We ran HSE06 hybrid DFT on the Xe_i (q = 0) defect in AuGa4Ge3Sr2 in P-4m2, no. 115 (40-atom cell) and found that its electronic density of states near the Fermi level (within about 0.4 eV) is 0.241 states/eV per atom.

We ran r2SCAN meta-GGA on NaCl-type PuSb and found that its electronic density of states near the Fermi level (within about 0.4 eV) is 1.848 states/eV per atom, its spin polarization near the Fermi level is 93.82 % and its maximum atom-resolved spin moment is 5.108 Bohr magnetons. As measured, it has an ordered moment of 0.63 μB (for Pu).

When the Zr_W defect in Mo5TaW2 in I4/mmm, no. 139 (1 in 8) is calculated with DFT (PBEsol), the electronic density of states near the Fermi level (within about 0.4 eV) is 0.484 states/eV per atom.

We ran DFT (PBEsol) on Al3Co6Ni2Rh in Fmmm, no. 69 (remark: doubtful: it relaxed to a cell whose proportions differ from the given one's by over 8%) and found that its electronic density of states near the Fermi level (within about 0.4 eV) is 1.195 states/eV per atom, its spin polarization near the Fermi level is -45.90 % and its maximum atom-resolved spin moment is 1.321 Bohr magnetons.

We ran DFT (PBEsol) on the V_Ba (q = 0) defect in BaIn5Pt in P4/mmm, no. 123 (28-atom cell) and found that its electronic density of states near the Fermi level (within about 0.4 eV) is 0.404 states/eV per atom.

We ran optB88-vdW on S2Se2SnTi in C2/m, no. 12 and found that its electronic density of states near the Fermi level (within about 0.4 eV) is 0.339 states/eV per atom.

When the V_Bi (q = 0) defect in B2Bi2Rh6Sn3 in P-62m, no. 189 (26-atom cell) is calculated with BEEF-vdW, the electronic density of states near the Fermi level (within about 0.4 eV) is 0.401 states/eV per atom.

We ran r2SCAN meta-GGA on the Al_Cr defect in A15 Cr3Ge (1 in 24) and found that its electronic density of states near the Fermi level (within about 0.4 eV) is 0.713 states/eV per atom.

We ran vdW-DF3-opt2 on InTe-II and found that its electronic density of states near the Fermi level (within about 0.4 eV) is 0.452 states/eV per atom.

We ran optB86b-vdW on Ge2PtZr6 in P31m, no. 157 and found that its electronic density of states near the Fermi level (within about 0.4 eV) is 1.001 states/eV per atom.

When In3Mg4 in P6_3/m, no. 176 is calculated with WC, the electronic density of states near the Fermi level (within about 0.4 eV) is 0.406 states/eV per atom.

When As substituting for Si in Ge3Si in R-3 (1 in 16) is calculated with DFT-LDA, the electronic density of states near the Fermi level (within about 0.4 eV) is 0.215 states/eV per atom.

When the V_C (q = 0) defect (next to 6 Hf) in ordered Hf1.5Ti0.5CN in P4/mmm, no. 123 (32-atom cell) is calculated with HSE06 hybrid DFT, the electronic density of states near the Fermi level (within about 0.4 eV) is 0.264 states/eV per atom.

When the Ca_V defect in spinel MgO4V2 in Fd-3m, no. 227 (12.5% Ca) is calculated with DFT (PBEsol) (remark: not the ground state), the electronic density of states near the Fermi level (within about 0.4 eV) is 0.561 states/eV per atom, the spin polarization near the Fermi level is 84.92 %, the total spin magnetic moment of the cell is 12.95 Bohr magnetons and the maximum atom-resolved spin moment is 1.573 Bohr magnetons.

When a neutral Ta vacancy in TaNbC2 in P4/nmm (32-atom cell) is calculated with r2SCAN meta-GGA, the electronic density of states near the Fermi level (within about 0.4 eV) is 0.303 states/eV per atom.

We ran DFT-LDA on the Ge_Si defect in N2SiTi3 in P6_3/mmc, no. 194 (1 in 8) and found that its electronic density of states near the Fermi level (within about 0.4 eV) is 0.405 states/eV per atom.